Simulation summary

Q: What does r²SCAN give for the (001) facet of IrAsTe (P213) (15.4 Å film)?
A: The E_vac − E_VBM is 5.0 eV.

Q: What does r²SCAN give for the (010) facet of Mo3GeSi5 (Imm2) (14.4 Å film)?
A: The surface energy γ is 2.9 J m⁻².

Q: What does HSE give for a neutral lithium vacancy in Li2BaMnV2O8 (P-3) (42-atom cell, from the pure elements) (remark: doubtful: it includes the strain energy of another functional's geometry)?
A: The defect formation enthalpy ΔH_f is 4.1 eV.

Task: estimate the GGA-PBEsol result for the (110) facet of VWMoRu (F-43m) (4.3 Å film).
Answer: surface energy γ 2.9 J m⁻²